DFT results

crystal & symmetry & system & method & remark & result \\
\hline
trigonal sodium strontium tantalum oxide NaSr$_{2}$Ta$_{3}$O$_{9}$ & No. 164 & neutral Na$_{\mathrm{Ta}}$ defect (site 1 of 2), 45-atom supercell & MS0 & doubtful: the average over energy may be far from the value at the Fermi level itself, and can even change the other way & average DOS within approximately ±0.4 eV of the Fermi level 0.124 states/eV per atom \\
nickel silicide Ni$_{2}$Si & - & (100) film, ~8 Å thick, outermost Ni replaced by Co & SCAN+rVV10 & - & work function φ 4.71 eV \\